Calculated properties

Compound & Symmetry & Method & Result \\
\hline
La3 Lu1 Pt4 Sn2 & Amm2, #38 & PET-OMat-S (machine-learned potential) & Hill-averaged shear modulus GH 27.86 GPa; VRH Young's modulus 75.57 GPa; Poisson's ratio (Voigt–Reuss–Hill average) 0.356; longitudinal acoustic velocity (polycrystalline average) 3.346 km s⁻¹; speed of sound (shear waves, polycrystal) 1.581 km s⁻¹; θD^el 183.7 K \\
MgSnTe2 & P4/nmm & PET-OMAD-S (machine-learned potential) & Hill-averaged shear modulus GH 24.56 GPa; VRH Young's modulus 62.48 GPa; C11 76.14 GPa; C12 43.99 GPa; C13 14.63 GPa; C33 112.6 GPa \\
Li1 Nb1 Pb1 Ru1 & F-43m, #216 & PET-OMat-S+D3(BJ) (machine-learned potential) & Hill-averaged shear modulus GH 61.25 GPa; VRH Young's modulus 162.5 GPa; C11 215.5 GPa; C12 126.3 GPa; C44 75.73 GPa; Poisson's ratio (Voigt–Reuss–Hill average) 0.326 \\
TiCo7 & P-6m2 & EAM (force field) & Hill-averaged shear modulus GH 57.82 GPa; VRH Young's modulus 155.9 GPa; C11 240.7 GPa; C12 146.5 GPa; C13 114.6 GPa; C33 311.1 GPa \\